Simulation summary

polar orthorhombic (Pca21) ZrO2 with Ti on 6.25% of the cation sites, (111) film at +3% biaxial strain, one quasi-random Zr30Ti2O64 cell, uniform polarization reversal with the polar and spacer layers swapping roles | HSE06 on r2SCAN+rVV10 geometries (remark: not checked against measurements; the polar phase is strongly distorted; may be too low, as this method's own top may lie elsewhere; another path to the same state is lower) | polarization switching barrier 4.4 meV per formula unit
gaseous SiH3(OSiMe3), name: (trimethylsiloxy)silane | ωB97M-V without VV10//ωB97X-D3(BJ) (remark: not checked against measurements) | mean static electronic polarizability volume α′ 13.6 Å³
InP (F-43m) with a substitutional oxygen concentration of 1.2×10²¹ cm⁻³ (6.25% of the phosphorus sublattice), non-SOC calculation, ordered array of charge-neutral dopants, undoped r2SCAN+rVV10 cell parameters | LAK on r2SCAN geometries (remark: not checked against measurements; its carriers are neither clearly free nor bound) | calculated centre of gravity of the impurity band in the band gap above the top of the valence band 1.39 eV | calculated in-gap impurity band minimum (energy above the VBM) 0.62 eV | calculated highest energy of the in-gap dopant band relative to the VB edge 1.52 eV | occupancy of the in-gap impurity band 50 % | degree of localisation on O of the impurity band in the gap 7 % | contribution from the neighbours of O to the impurity band in the band gap 41 %
SiF4 adsorbed on Si-terminated MnP-type RhSi(011) (axes b < a < c) | rev-vdW-DF2 (remark: this method missed its lab check) | adsorption energy E_ads (negative = bound) -0.23 eV | formation energy relative to HF(g), SiH4(g) and H2(g) -5.38 eV